Computed values

We ran PBEsol on HSE06 geometries on interstitial Mg in diamond cubic Si (Fd-3m) (charge +1, spin 1/2, about Td symmetry, nucleus: Mg with 10 Si at 2.50 to 2.78 Å, part of the defect and with the most spin) (remark: probably depends on the cell's size; sensitive to the k-mesh) and found that its quadrupole coupling eQVzz/h of ²⁵Mg is 0.00 MHz and its net spin on the atom (in its Voronoi cell) is 0.081 electrons. We ran r²SCAN ΔSCF on r²SCAN+rVV10 geometries on an F atom (bonded to 2 Rh of the surface) of reacted ClF3 (split into Cl (on Rh) and 3 × F (on Rh)) on clean Rh(111) surface (adsorbate coverage of 1.01 per nm²) (remark: not checked against measurements; other products may be lower) and found that its core-level F 1s binding-energy shift (relative to F bonded to Cl in gaseous ClF3, a mean over 3 such atoms, after adding the adsorbate-free surface's work function) is -5.58 eV, its initial-state part of the F 1s shift (relative to F bonded to Cl in gaseous ClF3, a mean over 3 such atoms, after adding the adsorbate-free surface's work function) is -1.94 eV and its final-state (screening) part of the F 1s shift (relative to F bonded to Cl in gaseous ClF3, a mean over 3 such atoms, after adding the adsorbate-free surface's work function) is -3.64 eV. When a random atom in amorphous In-Ga-Zn oxide (In:Ga:Zn = 1:4:1) (defect-free) is calculated with r²SCAN ΔSCF (remark: not checked against measurements; a learned potential made the glass), the core-level In 3d binding-energy shift (relative to its element's mean in the defect-free film, highest of 16 sites) is 0.64 eV, the scatter (1σ) of the core-level In 3d binding-energy shift (over 16 sites) is 0.33 eV, the core-level In 3d binding-energy shift (relative to its element's mean in the defect-free film, mean over the 6 sites where it's bonded to 5 O) is -0.01 eV, the core-level In 3d binding-energy shift (relative to its element's mean in the defect-free film, mean over the 8 sites where it's bonded to 6 O) is -0.10 eV, the core-level O 1s binding-energy shift (relative to its element's mean in the defect-free film, mean over 64 sites) is -0.05 eV and the core-level O 1s binding-energy shift (relative to its element's mean in the defect-free film, lowest of 64 sites) is -0.99 eV. When the protolytic elimination of HCl from SiHClF2 + HF to form SiHF3 in the gas phase is calculated with r²SCAN-D4//ωB97X-D3(BJ), the reaction enthalpy at 298 K is -57.8 kJ/mol. When the reaction Sc* + pyridine(g) → Sc(py)* (py = pyridine) at a top Sc atom (originally bonded to 6 F) on ScF3(100) (6-fold coordinated site) (surface unit cell of 1.62 nm²) is calculated with rev-vdW-DF2//r²SCAN+rVV10 (remark: not checked against measurements; a state may be metastable), the reaction energy of the ligand's uptake is -1.22 eV. We ran DFT-PBEsol on the band of the torsion of OH bonded to Hf (one mode per cell) at the reacting site after the step O-HfCl(OH)2* + H2O → O-Hf(OH)3* + HCl (earlier: HfCl4 binds at O-H and loses Cl as HCl, then H2O replaces the grafted group's Cl with OH, releasing HCl (twice)) on OH-terminated α-cristobalite SiO2(101) with 4.9 single Si-OH groups per nm² (1.6 nm² supercell) (remark: not checked against measurements; the product may have lower forms; less sure, as it couples to atoms that were held) and found that its infrared intensity (per cell, field normal to the surface) is 15 km/mol. When gaseous IrCl3 (10 Pa diluted in 100 Pa N2) is calculated with unimolecular rate theory on ωB97M-V//PBE0-D3(BJ) (remark: this method missed its lab check on main-group rates; the vapour is mostly oligomers, which may decompose faster; faster routes may be missing; spin-orbit coupling is treated only roughly), the log10 of an upper bound on the total one-step unimolecular decomposition rate by way of monomers in s⁻¹ (100 °C) is -25.0, the log10 of an upper bound on the total one-step unimolecular decomposition rate by way of monomers in s⁻¹ (200 °C) is -15.7, the log10 of an upper bound on the total one-step unimolecular decomposition rate by way of monomers in s⁻¹ (300 °C) is -9.7, the log10 of an upper bound on the total one-step unimolecular decomposition rate by way of monomers in s⁻¹ (400 °C) is -5.7 and the temperature at which an upper bound on the total one-step unimolecular decomposition rate by way of monomers reaches 0.01 s⁻¹ is 580 °C. When an O atom (neighbours Ga at 1.90 Å (which has 3 O), Ga at 1.90 Å (4 O), In at 2.18 Å (5 O), In at 2.53 Å (6 O); 3.23 Å from the defect) at an O vacancy with one H 3.4 Å away (charge 0; as H on metal; the missing O was bonded to 1 Ga and 3 Zn; the metals nearest to the vacant site are Zn at 1.7 Å, Ga at 1.8 Å, Zn at 2.0 Å, In at 3.2 Å and Ga at 3.5 Å) in amorphous In-Ga-Zn oxide (In:Ga:Zn = 3:2:1) is calculated with DFT-r2SCAN (remark: a learned potential made the glass; this form is never the stable one in HSE06), the net s spin on the atom (in its PAW sphere) is 0.004 electrons and the net p spin on the atom (in its PAW sphere) is 0.062 electrons. We ran ωB97M-V//ωB97X-D3(BJ) on gaseous V(NtBu)I3 (name: (tert-butylimido)triiodovanadium) (remark: not checked against measurements; includes a large, rough spin-orbit shift) and found that its vertical ionization energy is 8.81 eV. We ran DD-RSH-CAM on Rh on Zr's site in HfZrO4 (P-1) (an ordered alloy) (remark: less sure for a partly filled d or f shell) and found that its transition level above valence band (+1/0) is 1.62 eV, its transition level below conduction band (+1/0) is 4.91 eV, its transition level above valence band (0/-1) is 2.26 eV, its transition level below conduction band (0/-1) is 4.26 eV, its transition level above valence band (-1/-2) is 4.55 eV and its transition level below conduction band (-1/-2) is 1.98 eV. We ran PBEsol on rescaled r²SCAN geometries on one N atom captured by the C monovacancy in V2AlC (P63/mmc) (N neighboring 6 V, incl. C vacancy formation, μ_N from N2(g), μ_C from pure C) (remark: not checked against measurements) and found that its solution energy (without zero-point energy) is -1.45 eV and its solution energy (with zero-point energy from r2SCAN) is -1.42 eV. When a Rh dopant on a Hf site (Rh_Hf) in m-HfO2 (charge 0, spin 1/2, about C1 symmetry, nucleus: O with 1 Rh at 1.91 Å and 2 Hf at 2.09 to 2.16 Å, 1.91 Å from the atom with the most spin) is calculated with DFT-HSE06, the principal ¹⁷O hyperfine value (smallest in size) is 8.66 MHz, the principal ¹⁷O hyperfine value (middle in size) is 13.5 MHz, the principal ¹⁷O hyperfine value (largest in size) is -44.8 MHz and the core-polarization part of the isotropic ¹⁷O hyperfine coupling is 13.0 MHz. When the reaction Bi(CH3)3(g) → Bi(CH3)2* + CH3* (dissociative adsorption; Bi(CH3)2 goes to the P atom and CH3 to the In atom) at two bonded surface atoms (bare In and bare P) on pristine (110) facet of InP (1.47 nm² surface cell) is calculated with r²SCAN+rVV10 (remark: its k-points omit Γ, so the gap may be too wide), the highest occupied level of the slab (before the step, relative to vacuum) is -5.61 eV and the lowest unoccupied level of the slab (before the step, relative to vacuum) is -3.66 eV. When a Zn atom (bonded to 5 O at 2.00 to 2.24 Å) in melt-quenched amorphous InGaZnO4 (quench rate 3 K/ps) (defect-free quenched configuration #6) is calculated with HSE06 on r²SCAN geometries (remark: such values missed their lab check; a learned potential made the glass), the quadrupole coupling C_Q of ⁶⁷Zn is -11.6 MHz. We ran r²SCAN with a full core hole on an O atom (neighbours Ga at 1.92 Å (which has 4 O), Ga at 1.94 Å (4 O), Ga at 2.02 Å (4 O), Zn at 2.05 Å (4 O); 3.96 Å from the defect) at an O vacancy (charge +2; the missing O was bonded to 2 Ga and 1 Zn; nearest metals Ga at 2.0 Å, Ga at 2.1 Å, Zn at 2.5 Å, Ga at 3.3 Å and Ga at 3.4 Å) in amorphous Ga-Zn-O with Ga:Zn = 1:1 (remark: such values missed their lab check; a learned potential made the glass) and found that its shift of the onset of the O K-edge absorption (relative to the same atom without the defect) is 0.75 eV and its shift of the centroid of the O K-edge absorption (relative to the same atom without the defect) is 0.01 eV. When Ca on Al's site next to O on N's site in wurtzite AlN (P63mc) (in its lowest form at each charge) is calculated with DFT-r2SCAN (remark: not checked against measurements), the transition level above valence band (+1/0) is 0.10 eV, the pressure coefficient of the transition level's height above the valence band (+1/0) is -1 meV/GPa and the pressure coefficient of the transition level's depth below the conduction band (+1/0) is 43 meV/GPa.